Computed values

compound & symmetry & case & theory & magnetization M [μB per atom] \\
\hline
CoRuSi$_2$(1 0 0) slab & P2$_1$ & 9.2-Å-thick slab & PBE & 0.0 \\
SnVS$_4$ & C2/m & freestanding sheet, 2 layers thick & r2SCAN+rVV10 & 0.2 \\